## free-standing (101) slab of monoclinic (P21/c) Hf₀.₅Zr₀.₅O₂ with 8 cation layers, layered Hf/Zr ordering, 3 adsorbed H₂O per face, 41 Å² surface cell
r2SCAN+rVV10 results
remark: not checked against measurements
average bond length of surface H₂O bonded to 1 metal atom: 2.34 Å
average Bader charge on surface H₂O species coordinated to 1 metal atom: 0.02 e